Computed values

RPBE predicts that N diffusion along the Σ7 (21-30)[0001] symmetric tilt grain boundary in hcp Ru (remark: the same calculation in r2SCAN missed its lab check) has an activation energy including any defect formation (along [0001]) of 0.50 eV, an activation energy including any defect formation (along [4-510]) of 1.67 eV, an activation energy in the easiest direction minus the bulk's of -0.38 eV and an activation energy in the easiest direction minus the bulk's, plus the segregation energy of -1.96 eV.
harmonic transition-state theory on optB88-vdW//rev-vdW-DF2 gives SiCl4* dissociation to SiCl3* + Cl* over Si-precovered, Si-terminated tetragonal MoSi2(112) (16.9 adatoms/nm²) (A = 1.24 nm²) (remark: the same calculation in rev-vdW-DF2 missed its lab check on clean surfaces' barriers; the layer has a lower arrangement that the search missed; the surface itself rearranges; counts from the reactant's rearranged layer; DFT didn't follow the whole path; may be too fast, as any rise to the separated fragments isn't counted) a log10 of the reaction probability per collision from the gas (300 °C) of -2.4.